CuCsTeS7 (P2_1) | PBEsol | density: 3.18 g/cm³ | energy above competing phases: 86 meV/atom
Pr2MgO4 (I4/mmm) | r2SCAN | density: 6.13 g/cm³
IrSiS (P21/c) | r2SCAN+rVV10 | density: 8.83 g/cm³ | energy above competing phases: -35 meV/atom | cohesive energy: 5.89 eV/atom
CuHo6Li5O12 (P2_1/m) | r2SCAN | density: 7.19 g/cm³